DFT results

crystal  space group  method  remark  total magnetic moment per atom [μ_B/atom]
GaCo3Fe2  P-3m1  r2SCAN  -  1.67
Ga2InAu3Se6  I-4  HSE06+D3  -  0.00
Sc5SbTe5  C2/m  r2SCAN  -  0.00
InSc2N  P6_3/mmc  r2SCAN  -  0.00
Be8Si8SbAs3P12  C2  HSE06  -  0.00
ErCu2Ge2  I4/mmm  r2SCAN  4f moments left out  0.00
TiPtCa2O6  P2_1/c  r2SCAN  -  0.00
Ba2Be2P3  C2/m  r²SCAN+rVV10  -  0.00